Simulation summary

CCHCHCCHO(a) → CHCHCCHO(a) + C(a) on the iridium (111) surface was studied in optB88-vdW//rev-vdW-DF2 (remark: not checked against measurements), where its reaction energy relative to isolated adsorbed species, without coadsorbate interactions equals 0.17 eV.

Within optB88-vdW//rev-vdW-DF2, the reaction CH3CHO* + O* → CH3CO* + OH* on the W(110) surface (remark: not checked against measurements) is found to have a reaction energy relative to isolated adsorbed species, without coadsorbate interactions of 0.61 eV.

the reaction SiH3SiH2SiH2* → SiH2SiH2* + SiH3* on Ni-terminated δ-Ni2Si(100) (axes b < a < c) was studied in r2SCAN+rVV10//rev-vdW-DF2 (remark: not checked against measurements; an adsorbate has partly split), where its reaction energy relative to isolated adsorbed species, without coadsorbate interactions equals -0.84 eV.

Within rev-vdW-DF2, the decomposition step of surface-bound cyclic CCHCH(O)CHCHCH to cyclic CCCH(O)CHCHCH plus adsorbed H on Ru(10-15) (remark: not checked against measurements) is found to have a reaction energy relative to isolated adsorbed species, without coadsorbate interactions of -0.45 eV.

Within optB88-vdW//rev-vdW-DF2, the reaction H2O* → OH* + H* on Al/Ni-terminated NiAl(110) (remark: not checked against measurements) is found to have a reaction energy relative to isolated adsorbed species, without coadsorbate interactions of -0.51 eV.

the reaction ScCp2* → Sc(Cp)* + (Cp)* on Al/Sc-terminated Al3Sc(111) was studied in rev-vdW-DF2 (remark: this method puts whole depositions too far uphill), where its reaction energy relative to isolated adsorbed species, without coadsorbate interactions equals -0.07 eV.

Within optB88-vdW//r2SCAN+rVV10, the reaction O-H* + MoO2Cl2 → O-MoO2Cl* + HCl at a full inhibitor layer of trimethoxy(propyl)silane (bound by Si(nPr)(OMe)3 + H* → SiC5H13O2* + CH4O; 2.0 per nm²) on non-crystalline TiO2 with 4.1 surface OH groups per square nanometer (1.46 nm² of surface per supercell) (remark: not checked against measurements; one patch of a glass that a learned potential made) is found to have an E(separated products) − E(separated reactants) of -0.38 eV.

Within RPBE//rev-vdW-DF2, the reaction CH3CH2C* → CH3CHC* + H* on Si-terminated ZrSi2(021) (axes c < a < b) (remark: not checked against measurements) is found to have a reaction energy relative to isolated adsorbed species, without coadsorbate interactions of 0.28 eV.

Within HSE06-D3(BJ)//r2SCAN+rVV10, the reaction O-H* + O-Hf(NEtMe)3* → (O)2Hf(NEtMe)2* + HNEtMe (later ligand exchange; following O-H* + Hf(NEtMe)4 → O-Hf(NEtMe)3* + HNEtMe; the grafted Hf is bonded to two O of the surface) on hydroxylated HfO2 (monoclinic) (-111), 2.3 terminal + 2.3 bridging OH/nm^2 (slab model with a 1.31 nm² lateral cell) (remark: not checked against measurements) is found to have a reaction energy ΔEr to the isolated products of 1.60 eV, an energy change of reaction to the separated products at the most favorable site identified of 1.04 eV, a surface reaction energy excluding product desorption of 0.74 eV and an energy required to desorb the gaseous product of 0.86 eV.

Within optB88-vdW//r2SCAN+rVV10, the reaction Mo(NtBu)2(NMe2)2 → Mo(NtBu)2(NMe2)* + NMe2* (Mo(NtBu)2(NMe2)2 = bis(tert-butylimido)bis(dimethylamido)molybdenum) at a full inhibitor layer of 3-hexyne (bound by hexyne → C6H9* + ½ H2; 3.3 per nm²), less one molecule per cell, on clean Mo(110) surface (1.54 nm² of surface per supercell) (remark: not checked against measurements; a product has no bond to the surface, and might desorb) is found to have a reaction energy before product desorption, relative to the separated reactants of -0.29 eV.

Within HSE06-D3(BJ)//r2SCAN+rVV10 with a CCSD(T) cluster correction, the etch step (*Si)SiHCl2 → *SiH + SiCl2(g) (SiCl2 leaving) on (111) surface of silicon with every outermost atom terminated by a single hydrogen atom (simulation box with 1.15 nm² in-plane area) (remark: r2SCAN+rVV10 missed its lab check on desorption) is found to have a reaction energy for infinitely separated products of 1.98 eV and an E_des of the gaseous product of 0.36 eV.

Within r2SCAN+rVV10//rev-vdW-DF2, the reaction HBr* → Br* + H* on Si-terminated Mo5Si3(110) (remark: not checked against measurements) is found to have a reaction energy relative to isolated adsorbed species, without coadsorbate interactions of -2.17 eV.

The reaction H* + H* → H2(g) (recombinative desorption) at two bonded surface atoms (Ga-H and As-H) on otherwise clean (110)-oriented GaAs surface (slab model with a 1.35 nm² lateral cell) was studied in r2SCAN+rVV10 (remark: not checked against measurements), where its reaction energy ΔEr to the isolated products equals 0.17 eV, its surface reaction energy excluding product desorption equals 0.09 eV and its energy required to desorb the gaseous product equals 0.08 eV.

Within r2SCAN+rVV10, the reaction [C2H3O2]* + HfCl4 → Cl* + [C2H3O2]HfCl3* at a full inhibitor layer of acetic acid (bound by AcOH + OH* → C2H3O2* + H2O; 3.9 per nm²), less one molecule per cell, on non-crystalline Ta2O5 with 4.7 surface OH groups per square nanometer (1.27 nm² of surface per supercell) (remark: not checked against measurements; in the adsorbed product the ligand only bridges to the surface; one patch of a glass that a learned potential made; the slab has a lower form) is found to have a reaction energy before product desorption, relative to the separated reactants of -2.06 eV.

Within RPBE//rev-vdW-DF2, the reaction CHCHCHCHCCH* → CHCHCHCCH* + CH* on Al-terminated θ-CuAl2(001) (remark: not checked against measurements) is found to have a reaction energy relative to isolated adsorbed species, without coadsorbate interactions of -0.15 eV.

Within RPBE//rev-vdW-DF2, the reaction Co(CH3CH(CH2)CH3)Cl* + H* → CoCl* + CH3CH(CH3)CH3* on Al/Co-terminated CoAl(110) (remark: this method puts whole depositions too far uphill; the program warned about an electronic state) is found to have a reaction energy relative to isolated adsorbed species, without coadsorbate interactions of -0.89 eV.

Within RPBE//rev-vdW-DF2, SiBrCH3* → CH3* + SiBr* on Si-terminated C54-TiSi2(111) (remark: not checked against measurements) is found to have a reaction energy relative to isolated adsorbed species, without coadsorbate interactions of 0.51 eV.

Within r2SCAN+rVV10, the reaction C (adatom) + Si (top layer) → C (top layer) + Si (adatom) (an adatom's exchange into the top layer) on clean Si(001)-(2×1) (slab model with a 2.36 nm² lateral cell) (remark: not checked against measurements) is found to have a ΔE_rxn of -0.43 eV.

Within r2SCAN+rVV10, the reaction O-[C6H15Si]* + MoCl5 → O-MoCl4* + [C6H15Si]Cl at a full inhibitor layer of butyl(dimethylamino)dimethylsilane (bound by SiMe2(nBu)(NMe2) + H* → SiC6H15* + C2H7N; 2.1 per nm²) on non-crystalline SiO2 with 4.1 surface OH groups per square nanometer (1.45 nm² of surface per supercell) (remark: not checked against measurements; one patch of a glass that a learned potential made; the separated products may be too high; the slab has a lower form) is found to have an E(separated products) − E(separated reactants) of 0.36 eV.

The reaction MoCl5 → MoCl4* + Cl* at a full inhibitor layer of bis(dimethylamino)dimethylsilane (bound by SiMe2(NMe2)2 + H* → SiC4H12N* + C2H7N; 1.9 per nm²) on amorphous RuO2 film on Ru(0001) bearing 3.8 OH/nm² (model of the native oxide on Ru) (1.57 nm² of surface per supercell) was studied in rev-vdW-DF2//r2SCAN+rVV10 (remark: not checked against measurements; its electronic state is in doubt; one patch of a glass that a learned potential made; other bonds change too), where its reaction energy before product desorption, relative to the separated reactants equals -1.53 eV.

Within r2SCAN+rVV10, the etch step *PtF + *F → PtF2(g) (the Pt is an adatom, and takes F from the terrace) on Pt(111) at a terrace loading of 3.7 F/nm² (periodic surface cell, 1.07 nm² in area) (remark: not checked against measurements; its electronic state is in doubt) is found to have a reaction energy to the adsorbed product in its most stable configuration found of -0.41 eV.

Within optB88-vdW//r2SCAN+rVV10, the reaction [C2H3O2]* + Hf(OiPr)4 → OiPr* + [C2H3O2]Hf(OiPr)3 (Hf(OiPr)4 = tetraisopropoxohafnium) at a full inhibitor layer of acetic acid (bound by AcOH + NH2* → C2H3O2* + NH3; 4.3 per nm²), less one molecule per cell, on amorphous Si3N4 with 4.3 NH2 and 4.3 NH per nm² (1.16 nm² cell) (remark: not checked against measurements; its edge-sharing tetrahedra may be unusually reactive; one patch of a glass that a learned potential made; the slab has a lower form) is found to have a reaction energy before product desorption, relative to the separated reactants of -1.49 eV and an E(separated products) − E(separated reactants) of -0.43 eV.

Within rev-vdW-DF2, the elementary step Al(CH3)2Cl* + IrF6* → Al(CH3)2ClF* + IrF5* on Al/Ir-terminated IrAl(110) (remark: this method puts whole depositions too far uphill; the surface itself rearranges) is found to have a reaction energy relative to isolated adsorbed species, without coadsorbate interactions of -2.45 eV.

the reaction CH3C(O)NC* → CH2C(O)NC* + H* on Ni(111) was studied in RPBE//rev-vdW-DF2 (remark: not checked against measurements), where its reaction energy relative to isolated adsorbed species, without coadsorbate interactions equals 1.25 eV.